Calculated properties

DFT (r2SCAN) gives Y2Ni3AuGa4 (P-4m2) a net spin magnetic moment including spin–orbit interaction of 0.44 μB per formula unit.

DFT (r2SCAN) gives Mg2Pd6Pt (P4_2/mnm) a net spin magnetic moment including spin–orbit interaction of 0.50 μB per formula unit.

DFT (r2SCAN) predicts that La3PtAg (C2/m) has a net spin magnetic moment including spin–orbit interaction of 0.18 μB per formula unit.

DFT (r2SCAN) predicts that Ag3HfBr2F6 (C2/m) has a net spin magnetic moment including spin–orbit interaction of 0.92 μB per formula unit.